Simulation summary

| Crystal | Space group | Case | Functional | Remark | Result |
|---|---|---|---|---|---|
| surface obtained by adsorbing 6.8 HCl per nm² on the bare (111) face of bixbyite-structured In2O3 | - | 1.78 nm² surface cell | r2SCAN+rVV10 | a rebuilt layer, which a real surface needn't reach; from a provisional projection | mean Cl-In ICOHP (added Cl bonded to 1 In) -5.43 eV; mean Cl-In bond order ICOBI (added Cl bonded to 1 In) 0.78 |
| 2H-WSe2:O (P63/mmc, 6.25% Se-site substitution, [O] = 2.0×10²¹ cm⁻³) | - | bulk layered compound, periodic impurities in the neutral charge state, lattice vectors from r2SCAN+rVV10 before doping, SOC off | r2SCAN on r2SCAN+rVV10 geometries | not checked against measurements | number of free carriers per dopant in the host's bands 0.00 |
| amorphous indium gallium oxide with an atomic In:Ga ratio of 2:1 | - | In atom (bonded to 5 O and 1 H; to 6 O without the defect; 2.23 Å from the defect) at an O vacancy holding one H (charge +1; as H on metal; the missing O was bonded to 2 In and 1 Ga; nearest metals Ga at 2.0 Å, In at 2.1 Å, In at 2.2 Å, In at 3.4 Å and In at 3.6 Å) | LAK on r2SCAN geometries | such values missed their lab check, which had only other elements; a learned potential made the glass; includes a lasting rearrangement of the glass; the sign means little, as η is near 1 | quadrupole coupling C_Q of ¹¹⁵In 113 MHz |
| an extra He atom in amorphous MoN | - | in one cell, at the highest saddle of the easiest endless path, with nearby atoms Mo 1.89, N 1.92, N 2.14, N 2.16, Mo 2.19, Mo 2.30, Mo 2.32 Å away | DFT (r2SCAN) | a learned potential made the glass; no mode is imaginary here, as the unstable one also moves the host | vibrational frequency of He in the fixed host (lowest of three modes) 495 cm⁻¹; vibrational frequency of He in the fixed host (middle of three modes) 538 cm⁻¹; vibrational frequency of He in the fixed host (highest of three modes) 912 cm⁻¹ |
| gas-phase ligand exchange TaH3Cp2 + SiH3N(CH3)2 → TaH2(N(CH3)2)Cp2 + SiH4 | - | - | r2SCAN-D4//ωB97X-D3(BJ) | not checked against measurements | reaction enthalpy at 298 K 58.8 kJ/mol |
| metal-insulator-metal stack of amorphous HfO2 and amorphous SiO2 with TiN(001) electrodes (oxygen excess of 1.7 nm⁻²) | - | O atom (bonded to 3 Hf at 2.07 to 2.45 Å and 1 Ti at 2.10 Å; 3.3 Å from the defect's centre; 2.0 Å into the amorphous HfO2 from the electrode's outer plane) at interstitial H (4.0 Å into the amorphous HfO2 from the electrode's outer plane) in a stack | LAK ΔSCF on r2SCAN geometries | atoms' shifts narrowly missed their lab check; one small model of the interface; the stack has a lower, rebuilt form; includes a wider rearrangement of the stack; the oxide's binding energies are probably too high | core-level O 1s binding energy (from the Fermi level, calibrated to one measured line) 531.06 eV |
| AbA Ca-stacked BP on MoSSe, with the MoSSe atomic planes S, Mo, Se from the bottom up | - | site letters run upward, cations lowercase and anions uppercase, layers constrained to equal in-plane lattice constants | r2SCAN+rVV10 | not checked against measurements | valence band maximum relative to the vacuum above (at K) -5.260 eV; share of the valence band maximum on layer 1 from the bottom 60 %; share of the valence band maximum on layer 2 from the bottom 40 %; conduction band minimum relative to the vacuum above (at K) -4.224 eV; share of the conduction band minimum on layer 1 from the bottom 5 %; share of the conduction band minimum on layer 2 from the bottom 95 % |
| cubic lithium fluoride | No. 225 | (211) surface, slab thickness 15.5 Å, stepped cleavage surface, lateral cell dimensions 5.64 × 6.91 Å, F at depth 1.35 Å from the uppermost atom | DFT (r2SCAN) | the clean faces are a reconstruction, which may need heat to form | Bader charge -0.91 e; shortest F-Li distance 1.937 Å |
| an extra Be atom in amorphous Ru50Ta50 | - | relaxed from the largest voids, mean over sites | DFT (r2SCAN) | not checked against measurements; a learned potential made the glass | solution energy (against bulk Be) -0.54 eV; solution energy at the easiest hop's saddle (against bulk Be) 0.72 eV |
| vitreous Y2Si2O7 | - | reaction Si-O + HF → Si-F + H-O of one molecule with one Si-O bond, attack on Si bonded to 4 O, cleaving one typical 1.64 Å bond to O that bridges 2 Si at 134° | r2SCAN on r2SCAN+rVV10 geometries | barely checked against measurements; a learned potential made the glass; other bonds change too; probably about 0.2 eV too low, to judge by coupled cluster on molecules; the search is unsure in glasses with a metal; includes the molecule's move from another atom, where it may react more easily; leaves out any barrier to the bond's final parting | activation barrier (from the molecule's lowest state beside the bond) 0.16 eV |
| amorphous-phase InGaZnO4 | - | O atom (bonded to 2 In, 1 Ga and 1 Zn; 3.24 Å from the defect) at an O vacancy holding one H (charge -1; as H on metal; the missing O was bonded to 2 Ga and 1 Zn; nearest metals Ga at 1.4 Å, Zn at 1.9 Å, Ga at 2.3 Å, Ga at 3.0 Å and Zn at 3.4 Å) | DFT (r2SCAN) | such values missed their lab check; a learned potential made the glass; it may ionize in a larger cell; metals trap two of the electrons, and in HSE06 such forms are almost never as stable as charge +1 | quadrupole coupling C_Q of ¹⁷O 1.96 MHz; field-gradient asymmetry η 0.47 |
| a single Al adatom at a close-packed step of Ta(110) | - | - | RPBE | the same calculation in r2SCAN+rVV10 missed its lab check on barriers | hopping barrier on the upper terrace 0.361 eV; hopping barrier along the step's foot 0.355 eV; barrier for descending the step by a hop, from its upper edge 0.870 eV; Ehrlich-Schwoebel barrier by a hop (descent saddle less terrace saddle) 0.451 eV; barrier for descending the step by exchange, from its upper edge 0.468 eV; Ehrlich-Schwoebel barrier by exchange (descent saddle less terrace saddle) 0.049 eV |
| CH3NC(ads) → CH2NC(ads) + H(ads) on RuAl(110) with mixed Al/Ru termination | - | - | rev-vdW-DF2 | not checked against measurements | reaction energy (each species adsorbed separately) 0.28 eV |
| F on O's site in amorphous In-Ga-Zn oxide (In:Ga:Zn = 2:3:1) | - | at an O site originally bonded to Ga at 1.91 Å, Zn at 1.95 Å, Zn at 1.98 Å, In at 2.20 Å | DFT (r2SCAN) | a learned potential made the glass; not checked against measurements; one site in one model; a lower form of another sort isn't counted | Fermi level, counted upwards from the conduction band minimum, at which the ion takes two electrons and parts into a neutral O vacancy and a distant ion (charge +1) 0.47 eV |
| hydroxylated α-cristobalite SiO2(101) (single silanols, 4.9 OH/nm²) | - | band of the O-H stretch of weakly hydrogen-bonded OH bonded to Si (the 3rd highest in wavenumber of 3 such; one mode per cell) at the reacting site after the step Hf-O-H* + TiCl4 → Hf-O-TiCl3* + HCl (earlier: HfCl4 binds at O-H and loses Cl as HCl, then H2O replaces the grafted group's Cl with OH, releasing HCl (three times)), cell area 1.6 nm² | DFT (PBEsol) | the product may have lower forms | mean length of the stretching bonds 0.990 Å |
| luzonite Ga0.75Al0.25As | - | substitutional W impurity at the Ga site, chemically ordered alloy | DFT (r2SCAN) | this charge state isn't settled | Bader charge of the W atom (defect charge 0) 0.88 e |
| decomposition of surface-bound CH3OH to surface-bound CH3O and H on Mo(321) with 3.0 coadsorbed (CH3)3CN per nm² | - | surface cell area 1.67 nm² | RPBE//rev-vdW-DF2 | the layer has a lower arrangement that the search missed; the search may have missed a lower arrangement of the layer | activation barrier from the adsorbed reactant 0.43 eV; reverse activation barrier from the separately adsorbed products 2.01 eV |
| wurtzite GaN with Be on 25% of the cation sites and Zr on 25% of the cation sites | - | stress-free, one quasi-random Ga24Be12Zr12N48 cell, single domain | DFT (LDA) | the same calculation in r2SCAN+rVV10 missed its lab check | piezoelectric constant d33 10.5 pm/V; piezoelectric constant d31 -4.4 pm/V; piezoelectric constant d15 -2.4 pm/V; piezoelectric constant d33,f of a clamped film (along c) 6.38 pm/V |
| O_i near the a-ZrO2/a-Al2O3 interface | - | 4.3 Å into the amorphous ZrO2 from interface 1, bonded to 1 O + 2 Zr at charge +2, bonded to 3 Zr at charge -2, Fermi level at the VBM of amorphous ZrO2, against O2 molecules | hybrid DFT (HSE06) | one site in one model; its depth differs with its charge; not checked against measurements | formation energy (charge +1) -0.49 eV; formation energy (charge -2) 4.69 eV |
| aqueous cleavage of the Si-O bond of Si(CH3)2-O in the ring Si(CH3)2O(SiH2O) (a cluster model of a low-k organosilicate) by acid hydrolysis with H3O⁺ | - | extra explicit waters: 3, etchant: 1 M, mechanism: direct (no adduct), path: alternative to the lowest found | ωB97M-V/C-PCM//B3LYP-D4 | this method missed its lab check; probably too high, as the hydronium must stay beside the bond | Gibbs energy barrier at 25 °C (largest rise from the reactants or any minimum reached first) 57.8 kJ/mol |
| Co at the coincidence-site interface formed by Mo(110) and wurtzite-type AlN(000-1) with N termination | - | one solute per 0.84 nm² of interface, lattice-matched at 6:5 surface cells with a 19.5° twist, mismatch strain of 1.4% and -0.6% taken up by AlN | DFT (r2SCAN) | not checked against measurements; an idealized interface, with no sites tried inside the AlN; includes a transfer of charge that parted faces wouldn't have | free-surface segregation energy from a substitutional site in bulk Mo (negative if bound) (solute on the AlN fracture surface) -1.78 eV |
| Ge(OH)F2-SiH3 + H2O2 reaction in water (Ge–Si bond oxidation, cluster model of SiGe) | - | stepwise oxidative pathway, 1 M etchant, 3 added explicit waters | r2SCAN-D4/SMD//B3LYP-D4 | this method missed its lab check; ωB97M-V's barriers for Ge and SiGe are far above those from measured etch rates | Gibbs energy barrier at 25 °C (largest rise from the reactants or any minimum reached first) 50.5 kJ/mol; log10 of the Eyring rate per bond in s⁻¹ (25 °C, 1 mol/L of etchant) 4.0 |
| hexagonal tantalum nitride | No. 187 | substitutional Bi impurity at the Ta site | optB86b-vdW on r2SCAN geometries | not checked against measurements | solution energy (against bulk Bi and bulk Ta) 6.97 eV |
| reaction Pt(CH3)3(Cp)* → Pt(CH3)2(Cp)* + CH3* on Si-terminated PtSi(011) (axes b < a < c) precovered with 15.8 Si per nm² | - | surface cell area 1.58 nm² | rev-vdW-DF2 | the surface itself rearranges; the search may have missed a lower arrangement of the layer | Pt-C distance in the transition state (breaking bond) 2.35 Å; magnitude of the transition state's imaginary frequency (rigid slab) 340 cm-1; net Bader charge on the adsorbate in the transition state -0.09 e; zero-point correction to the forward barrier -0.06 eV |
| hexagonal ruthenium | No. 194 | cleavage through a sheet of Zr on Ru sites in the (0001) plane, Zr coverage 3.95 atoms nm⁻² or 1 per 4 primitive 1×1 cells, no net cell charge, cleavage through a 2.13 Å interlayer gap | PBEsol on rescaled r2SCAN geometries | not checked against measurements | relaxed work of separation (both faces together) 5.44 J/m² |
| orthorhombic MgZnO2 (Pmc2₁) doped with Sn at 3.12% of the Zn sites, i.e. 6.6×10²⁰ Sn per cm³ | - | ordered alloy, periodic array of neutral dopants, at the undoped r2SCAN lattice, site symmetry m | DFT (r2SCAN) | not checked against measurements | mean nearest-neighbor distance of Sn 2.240 Å; shortest nearest-neighbor distance of Sn 2.151 Å; longest nearest-neighbor distance of Sn 2.490 Å; displacement of Sn from the lattice site 0.15 Å; mean nearest-neighbor distance of the replaced atom in the undoped host 1.982 Å |
| gaseous MoCl4(OEt) | - | name: tetrachloro(ethoxo)molybdenum | binary-encounter-Bethe (BEB) theory on Hartree-Fock orbitals with an ωB97M-V threshold | not checked against measurements; its ionization threshold is unsure | total electron-impact ionization cross section at 10 eV 0.0719 Å² |
| hydroxylated monoclinic HfO2(-111), with 2.3 terminal OH and 2.3 bridging OH per nm² | - | F atom (bonded to S; 2.6 Å above the adsorbate-free surface's top heavy atom) of intact adsorbed SF4, coverage 0.76 per nm² | r2SCAN+rVV10 | partly dissociated, with a bond stretched by over 18%; at best metastable, as a reacted form is lower | bond length F-S 1.60 Å |
| added La atom in a-HfO2 | - | charge state q = +3, arithmetic mean over cells | r2SCAN+rVV10 on r2SCAN geometries | not checked against measurements; a learned potential made the glass; a lower path may be missing | barrier to migrate 10 Å from its lowest site 5.96 eV |
| (2×1)-reconstructed Ge(100) surface with each dimer capped by one SH and one H and all SH on the same side of the row | - | gain peak (mostly the antisymmetric C-H stretch of CH3 bonded to N; the higher in wavenumber of 2 such) in the infrared difference spectrum (after less before, reacting groups only, field normal to the surface, 20 cm-1 line width) of the step S-H* + Hf(NMe2)4 → S-Hf(NMe2)3* + HNMe2, cell area 1.3 nm² | r2SCAN+rVV10 | the product may have lower forms | harmonic wavenumber 3085 cm-1 |
| gaseous CF3CH2OCF2CHF2 | - | name: 1,1,2,2-tetrafluoroethyl 2,2,2-trifluoroethyl ether | G0W0@ωB97X-D3(BJ)//ωB97X-D3(BJ) | - | binding energy of occupied level 7 (counted from the highest, with levels of like energy grouped) 16.3 eV; binding energy of occupied level 8 (counted from the highest, with levels of like energy grouped) 17.1 eV; binding energy of occupied level 9 (counted from the highest, with levels of like energy grouped) 17.4 eV; binding energy of occupied level 10 (counted from the highest, with levels of like energy grouped) 17.7 eV; binding energy of occupied level 11 (counted from the highest, with levels of like energy grouped) 19.3 eV; binding energy of occupied level 12 (counted from the highest, with levels of like energy grouped) 19.5 eV |
| vitreous Ta3N5 | - | reaction Ta-N + NH3 → Ta-NH2 + H-N of one molecule with one Ta-N bond, one typical site: 2.06 Å bond, attacked Ta with 5 N neighbors, leaving N with 4 Ta neighbors, angles to the bond 100°, 112° and 134° | r2SCAN+rVV10 | not checked against measurements; a learned potential made the glass; other bonds change too; the search is unsure in glasses with a metal | energy of the molecule beside the bond before it reacts (relative to the free gas and the empty glass) 0.66 eV |